DFT results

PBEsol (partly with r2SCAN force constants) + T-matrix and Boltzmann transport predicts that a La$_\text{Ga}$ center in AsGa (1 x 10^20 uncharged defects per cm³, lanthanum relaxed away from the ideal site) (remark: the same calculation in r2SCAN missed its lab check; from a small supercell, whose images affect the defect strongly) has a κ$_L$ (300 K, boundary MFP 20 nm) of 4.11 W/(m·K), a κ$_L$ (300 K, boundary MFP 100 nm) of 6.80 W/(m·K) and a κ$_L$ (300 K, boundary MFP 1000 nm) of 10.3 W/(m·K).
r2SCAN + T-matrix and Boltzmann transport predicts that a B$_\text{Si}$ center in β-N$_4$Si$_3$ (direction-averaged, defect charge -1, carrier-phonon scattering not included) (remark: this method missed its lab check on dopants that give free carriers; the defect's scattering is probably a little low; this method makes the pure crystal's conductivity far too high) has a k$_L$ (300 K, defect conc. 1e17 cm⁻³) of 205 W/(m·K), a lattice thermal conductivity κ$_L$ (300 K, 1e18 defects/cm³) of 204 W/(m·K), a lattice thermal conductivity κ$_l$ (300 K, 1e19 defects/cm³) of 200 W/(m·K), a lattice heat conductivity for 1 × 10²⁰ defects per cubic centimetre at 300 K of 170 W/(m·K) and a 300 K lattice thermal conductivity at a defect density of 1E21 cm-3 of 97.3 W/(m·K).
r2SCAN + T-matrix and Boltzmann transport predicts that interstitial Li in zinc-blende InP (space group F-43m) (charge +1, no free-carrier scattering, 1e20 defects/cm³) (remark: this method missed its lab check on dopants that give free carriers; the defect's scattering is probably a little low) has a LTC at 300 K with the defect modelled as massless and altering only the interatomic force constants of 42.8 W/(m·K).
PBEsol (partly with r2SCAN force constants) + T-matrix and Boltzmann transport predicts that a Co$_\text{Mg}$ center in MgO ([defect] = 1×10²⁰ cm⁻³, q = +1, ignoring scattering from mobile carriers) (remark: the same calculation in r2SCAN missed its lab check on dopants that give free carriers; the defect's scattering is probably a little low) has a κ$_L$ (300 K, boundary MFP 20 nm) of 18.0 W/(m·K), a κ$_L$ (300 K, boundary MFP 100 nm) of 28.6 W/(m·K) and a κ$_L$ (300 K, boundary MFP 1000 nm) of 38.2 W/(m·K).